Calculated properties

Formula  Symmetry  System  Functional  Remark  Result
α-cristobalite SiO2(101) with 4.9 single silanols per nm²  -  surface O atom (bonded to Si, and to Zr of the adsorbate; 0.3 Å below the adsorbate-free surface's top heavy atom) beside the adsorbed product of the step O-Zr(C5H5)(NMe2)2* + NH3 → O-Zr(C5H5)(NH2)(NMe2)* + HNMe2 (earlier: ZrCp(NMe2)3 binds at O-H and loses NMe2 as HNMe2), coverage 0.61 per nm²  r2SCAN on r2SCAN+rVV10 geometries  the product may have lower forms  initial-state Bader charge of O (no core hole) -1.49 e; Bader charge of O with the core hole (hole charge included) -0.85 e
α-Al2O3  R-3c  Ru interstitial defect (Ru_{i}), charge state -2  r2SCAN meta-GGA  -  Bader charge of one O atom 1.0 Å from the defect center -1.55 e; Bader charge of one Al atom 1.8 Å from the defect center 2.41 e; Bader charge of one Al atom 2.0 Å from the defect center 2.43 e; Bader charge of one Al atom 2.1 Å from the defect center 2.47 e; Bader charge of one Al atom 2.5 Å from the defect center 2.38 e; Bader charge of one O atom 2.6 Å from the defect center -1.68 e
monoclinic HfO2  -  Rh incorporated on the Hf sublattice (Rh_{Hf}), charge state -1  r2SCAN meta-GGA  -  Bader charge of one O atom 5.3 Å from the defect center -1.29 e; Bader charge of one O atom 5.5 Å from the defect center -1.30 e